First-principles data

Crystal & Case & Functional & Remark & log10 of the uptake rate on oxidised Co over that on SiO$_2$ at 150 °C & log10 of the uptake rate on oxidised Co over that on SiO$_2$ at 250 °C & log10 of the uptake rate on oxidised Co over that on SiO$_2$ at 350 °C \\
\hline
wurtzite CoO(0001) with 5.7 bridging OH per nm² (a model of cobalt's native oxide) versus amorphous SiO2 with 4.1 OH per nm² & initial uptake of tetraisopropoxohafnium with no inhibitor, precursor at 10 Pa & transition-state theory on rev-vdW-DF2//r2SCAN+rVV10 (no better than guessing on published processes) & this method missed its lab check on sticking probabilities; first steps on ideal surfaces, not a film's selectivity; one patch of a glass that a learned potential made; the slab has a lower form; this approach missed its lab check on selectivity; this method nearly closes the oxide's gap; uptake on oxidised Co may be too high & 0.0 & 0.0 & 0.2 \\